Computed values

formula; symmetry; case; method; remark; result
hafnium oxide; Pca2₁, No. 29; carbon–magnesium complex (C_O–Mg_Hf), charge +4, at a 4-fold site of O, C1 symmetry, local vibrational mode: the highest of 4, mainly a stretch of O-C; DFT (r2SCAN); its lab check passed, but had no case like this; "isotope shift of the harmonic wavenumber (¹³C in place of ¹²C at the defect's C) -41.4 cm-1; isotope shift of the harmonic wavenumber (¹⁸O in place of ¹⁶O at an O 1.27 Å from the defect's C) -18.2 cm-1"
gallium nitride; -; nitrogen–nitrogen complex (Nᵢ–Nᵢ), charge 0, C1 symmetry, local vibrational mode: the 3rd highest of 7 found about its light atoms; DFT (r2SCAN); -; "isotope shift of the harmonic wavenumber (¹⁵N in place of ¹⁴N at both of the defect's N) -19.9 cm-1; isotope shift of the harmonic wavenumber (¹⁵N in place of ¹⁴N at an N 1.36 Å from the defect's N) -13.8 cm-1"
4H-SiC; P63mc; C on Si's site next to Ga on Si's site, 4H polytype, charge -1, Cs symmetry, local vibrational mode: the 3rd highest of 4, in a phonon gap; DFT (r2SCAN); its lab check passed, but had no case like this; isotope shift of the harmonic wavenumber (¹³C in place of ¹²C at the defect's C) -2.7 cm-1
cubic Y2O3; Ia-3; Si on Y's site next to interstitial H, charge +2, C1 symmetry, local vibrational mode: the highest of 7, mainly a stretch of O-H; DFT (r2SCAN); rough, as the stretch pulls hard on its neighbours; "isotope shift of the harmonic wavenumber (D in place of the defect's H) -898.3 cm-1; harmonic H/D wavenumber ratio (D in place of the defect's H) 1.374; isotope shift of the harmonic wavenumber (¹⁸O in place of ¹⁶O at an O 0.99 Å from the defect's H) -10.6 cm-1"
indium phosphide; -; carbon–phosphorus complex (C_P–P_In), charge -1, C3v symmetry, local vibrational mode: the 2nd highest of 6, 2-fold degenerate; DFT (r2SCAN); -; isotope shift of the harmonic wavenumber (¹³C in place of ¹²C at the defect's C) -13.7 cm-1